First-principles data

c-CCHCH(O)CHCH/Ru(10-11) / r2SCAN+rVV10//rev-vdW-DF2 (remark: the same calculation in rev-vdW-DF2 missed its lab check) / reaction energy to form it from the gases H2O, CH4 and H2: 4.95 eV
Mo(N(CH3)2) moiety bound to the (110) face of elemental molybdenum / rev-vdW-DF2 (remark: this method missed its lab check) / formation energy referenced to solid Mo and gas-phase CH4, NH3 and H2: 1.78 eV